First-principles data

gaseous SiF3(iPr-amd), name: (N,N'-diisopropylacetamidinato)trifluorosilane by ωB97X-D3(BJ) => Hirshfeld charge on the Si atom 0.51 e, least positive Hirshfeld charge on one F atom -0.23 e, most positive Hirshfeld charge on one F atom -0.21 e, Hirshfeld charge on the N,N'-diisopropylacetamidinato ligand 0.15 e